DFT results

Within PBEsol on HSE06 geometries, the Mo$_{\mathrm{In}}$–O$_{\mathrm{i}}$ complex in bixbyite In$_2$O$_3$ in Ia$\bar{3}$ (charge 0, spin 1/2, on the In site with 6 O at a mean 2.19 Å, about C1 symmetry, nucleus: In with 6 O at 2.12 to 2.22 Å, 3.32 Å from the atom with the most spin) (remark: the isotropic part lacks core polarization) is found to have a ¹¹⁵In isotropic hyperfine constant of 117 MHz and an anisotropic ¹¹⁵In hyperfine interaction constant b (A∥ = a + 2b) of 1.91 MHz.

V$_{\mathrm{O}}$ in monoclinic InGaZnO$_4$ in P2/m (Ga and Zn ordered in rows, charge +1, spin 1/2, on the O site with 3 In and 1 Zn at a mean 2.12 Å, about Cs symmetry, nucleus: In with 6 O at 2.15 to 2.21 Å, 5.81 Å from the atom with the most spin) was studied in DFT-HSE06 (remark: this charge is never the stable one; the isotropic part lacks core polarization), where its ¹¹⁵In isotropic hyperfine constant equals 46.4 MHz and its anisotropic ¹¹⁵In hyperfine interaction constant b (A∥ = a + 2b) equals 0.41 MHz.